Simulation summary

We ran r²SCAN on Sm2Tc2O7 (Fd-3m) and found that its current spin polarization along the optimal direction is 0.0 %, its maximum altermagnetic spin splitting is 0.00 eV, its avg. altermagnetic splitting ΔE_avg is 0.000 eV and its energy of the lowest non-altermagnetic order relative to the lowest altermagnetic order is -6.8 meV per magnetic atom.